DFT results

TM gives carbon replacing nitrogen (next to 6 Al) in Al3Sc2YN6 in P-3m1 (1/24 substitution) (remark: doubtful: it includes the strain energy of another functional's geometry) a substitution energy E_sub of 3.51 eV.
DFT-LDA gives Sb substituting for Te (site 3 of 4) in Zn2SeTe in P3m1 (1 in 12) (remark: doubtful: it includes the strain energy of another functional's geometry) a substitution energy E_sub of 1.32 eV.